{"formula": "BaAu2Sn", "sg": "R-3m", "case": "197Au Mössbauer spectrum", "xc": "r²SCAN", "electric quadrupole splitting at the gold nucleus [mm/s]": 2.31, "gold electric field gradient (Vzz) [×10²¹ V/m²]": 21.8, "(Vxx − Vyy)/Vzz at the Au site": 0.00}
{"formula": "ScRhIrSi2", "sg": "No. 119", "case": "193Ir Mössbauer spectrum", "xc": "r²SCAN", "electric quadrupole splitting at the iridium nucleus [mm/s]": 0.46, "iridium electric field gradient (Vzz) [×10²¹ V/m²]": 2.96, "(Vxx − Vyy)/Vzz at the Ir site": 0.00}
{"formula": "TaFeIrPt", "sg": "Pmmm", "case": "193Ir Mössbauer spectrum", "xc": "r²SCAN", "electric quadrupole splitting at the iridium nucleus [mm/s]": 0.69, "iridium electric field gradient (Vzz) [×10²¹ V/m²]": 3.96, "(Vxx − Vyy)/Vzz at the Ir site": 0.94}
{"formula": "La2Pd4AuGa3", "sg": "No. 115", "case": "197Au Mössbauer spectrum", "xc": "r²SCAN", "electric quadrupole splitting at the gold nucleus [mm/s]": 0.24, "gold electric field gradient (Vzz) [×10²¹ V/m²]": 2.31, "(Vxx − Vyy)/Vzz at the Au site": 0.00}
{"formula": "MgZr2Ir2", "sg": "Immm", "case": "193Ir Mössbauer spectrum", "xc": "r²SCAN", "electric quadrupole splitting at the iridium nucleus [mm/s]": 4.54, "iridium electric field gradient (Vzz) [×10²¹ V/m²]": 25.8, "(Vxx − Vyy)/Vzz at the Ir site": 0.94}
{"formula": "Sr3Au2Zn2Sb4", "sg": "No. 164", "case": "197Au Mössbauer spectrum", "xc": "r2SCAN+rVV10", "electric quadrupole splitting at the gold nucleus [mm/s]": 4.39, "gold electric field gradient (Vzz) [×10²¹ V/m²]": 41.3, "(Vxx − Vyy)/Vzz at the Au site": 0.00}
{"formula": "Cu2AuGa", "sg": "No. 123", "case": "197Au Mössbauer spectrum", "xc": "r²SCAN", "electric quadrupole splitting at the gold nucleus [mm/s]": -0.94, "gold electric field gradient (Vzz) [×10²¹ V/m²]": -8.86, "(Vxx − Vyy)/Vzz at the Au site": 0.00}
{"formula": "Co5Ir", "sg": "No. 12", "case": "193Ir Mössbauer spectrum", "xc": "r²SCAN", "electric quadrupole splitting at the iridium nucleus [mm/s]": -0.52, "iridium electric field gradient (Vzz) [×10²¹ V/m²]": -3.36, "(Vxx − Vyy)/Vzz at the Ir site": 0.24}
{"formula": "AuZn4", "sg": "I4/m", "case": "197Au Mössbauer spectrum", "xc": "r²SCAN", "electric quadrupole splitting at the gold nucleus [mm/s]": 0.49, "gold electric field gradient (Vzz) [×10²¹ V/m²]": 4.67, "(Vxx − Vyy)/Vzz at the Au site": 0.00}
{"formula": "Sc2IrPd3Sn4", "sg": "No. 115", "case": "193Ir Mössbauer spectrum", "xc": "r²SCAN", "electric quadrupole splitting at the iridium nucleus [mm/s]": -1.92, "iridium electric field gradient (Vzz) [×10²¹ V/m²]": -12.4, "(Vxx − Vyy)/Vzz at the Ir site": 0.00}
{"formula": "Sc4IrZn2Al", "sg": "No. 166", "case": "193Ir Mössbauer spectrum", "xc": "r²SCAN", "electric quadrupole splitting at the iridium nucleus [mm/s]": 1.19, "iridium electric field gradient (Vzz) [×10²¹ V/m²]": 7.74, "(Vxx − Vyy)/Vzz at the Ir site": 0.00}
{"formula": "Y3IrGa5", "sg": "P-62m", "case": "193Ir Mössbauer spectrum", "xc": "r²SCAN", "electric quadrupole splitting at the iridium nucleus [mm/s]": -0.76, "iridium electric field gradient (Vzz) [×10²¹ V/m²]": -4.91, "(Vxx − Vyy)/Vzz at the Ir site": 0.00}